DFT results

r2SCAN on r2SCAN+rVV10 geometries gives a surface O atom (bonded to 2 Hf; 0.2 Å below the adsorbate-free surface's top heavy atom) beside intact adsorbed Hf(NMe2)4 on clean monoclinic HfO2(001) surface (θ = 0.95 nm⁻²) (remark: the surface is metastable, as it has a lower form; partly dissociated, with a bond stretched by over 18%; includes a rearrangement of the slab) a ground-state q_Bader(O) of -1.25 e and a Bader charge of O with the core hole (hole charge included) of -0.75 e.